Computed values

r²SCAN+D4 gives a lithium peroxide(11-20) slab (P-6m2, #187) (6.2 Å thick film) a specific surface energy of 1.1 J m-2.
PET-OMat-S (machine-learned potential) gives a HoRu2Ge2(100) slab (I4/mmm, #139) (4.2 Å thick film) a specific surface energy of 1.7 J m-2.
optB86b-vdW gives a NiCu2Al2(010) slab (Cm, #8) (3.5 Å thick film) (remark: doubtful: it includes the strain energy of another functional's geometry) a specific surface energy of 1.8 J m-2.
BEEF-vdW predicts that a Ba2Pt6GaAs(11-20) slab (R-3m, #166) (10.0 Å thick film) (remark: doubtful: it includes the strain energy of another functional's geometry) has a specific surface energy of 0.9 J m-2.